HfMoN2 (P-6m2), neutral N interstitial, 36-atom cell, from the pure elements; SevenNet-l3i5 (machine-learned potential); defect formation enthalpy ΔHf 2.9 eV
orthorhombic bismuth selenoiodide (BiSeI) (Pnma), neutral Bi vacancy (V_{Bi}), 24-atom supercell, referenced to the pure elements; PBE+D3(BJ); defect formation enthalpy ΔHf 2.8 eV
tetragonal Be1 Li1 P1 (P4/nmm), neutral P vacancy (V_{P}), 48-atom supercell, referenced to the pure elements; PET-OMat-S+D3(BJ) (machine-learned potential); defect formation enthalpy ΔHf 3.0 eV
trigonal Au2 In1 O4 Sc1 (P-3m1), neutral O vacancy (V_{O}) (next to 1 Au and 3 Sc), 32-atom supercell, referenced to the pure elements; optB86b-vdW (remark: doubtful: it includes the strain energy of another functional's geometry); defect formation enthalpy ΔHf 3.9 eV
BaHCl (P4/nmm), neutral H vacancy, 24-atom cell, from the pure elements; SevenNet-l3i5 (machine-learned potential); defect formation enthalpy ΔHf 0.4 eV
orthorhombic K1 Na1 Te1 (Pnma), neutral interstitial K (K_{i}), 24-atom supercell, referenced to the pure elements; DFT (PBE); defect formation enthalpy ΔHf 2.0 eV
trigonal Al2 Ga1 In3 N6 (P3m1), neutral In-on-Al antisite (In_{Al}) (site 2 of 2), 36-atom supercell, referenced to the pure elements; DFT (PBEsol); defect formation enthalpy ΔHf 2.4 eV
hexagonal silica (SiO2) (P6322), neutral Li at an interstitial site (Li_{i}), Si-rich case, periodic cell with 36 atoms; DFT (PBE); defect formation enthalpy ΔHf 1.7 eV
tetragonal nonacobalt octasulfide (Co9S8) (I4/mmm), neutral Co-on-S antisite (Co_{S}) (4-fold site), S-rich case, periodic cell with 34 atoms; DFT (LDA) (remark: doubtful: it includes the strain energy of another functional's geometry); defect formation enthalpy ΔHf 6.2 eV
chalcopyrite magnesium silicon nitride, neutral Si vacancy (V_{Si}), 32-atom supercell, referenced to the pure elements; MS2 (remark: doubtful: it includes the strain energy of another functional's geometry); defect formation enthalpy ΔHf 10.2 eV
tetragonal Lu1 O8 Si2 Ta1 (I-4), neutral Si vacancy (V_{Si}) (site 1 of 2), 24-atom supercell, referenced to the pure elements; DFT (PBE); defect formation enthalpy ΔHf 12.4 eV
trigonal C3 Hf1 Nb1 Ta1 (P3m1), neutral Hf-on-Nb antisite (Hf_{Nb}), 24-atom supercell, referenced to the pure elements; PET-OMat-S (machine-learned potential); defect formation enthalpy ΔHf -1.0 eV
rhombohedral Ga1 In1 O3 (R32), neutral Ga vacancy (V_{Ga}), 40-atom supercell, referenced to the pure elements; DFT (PBE) (remark: doubtful: it includes the strain energy of another functional's geometry); defect formation enthalpy ΔHf 9.1 eV
monoclinic S2 Se3 Te1 Zn6 (Pm), neutral interstitial Se (Se_{i}), 24-atom supercell, referenced to the pure elements; DFT (r2SCAN); defect formation enthalpy ΔHf 2.5 eV
trigonal As1 Ga6 P5 (P3m1), neutral P vacancy (V_{P}) (site 3 of 5), 36-atom supercell, referenced to the pure elements; MACE-MPA-0+D3(BJ) (machine-learned potential); defect formation enthalpy ΔHf 2.8 eV
trigonal Al6 Co1 Pt3 (P3m1), neutral Al vacancy (V_{Al}) (site 1 of 6), 30-atom supercell, referenced to the pure elements; DFT (PBE) (remark: doubtful: it includes the strain energy of another functional's geometry); defect formation enthalpy ΔHf 2.9 eV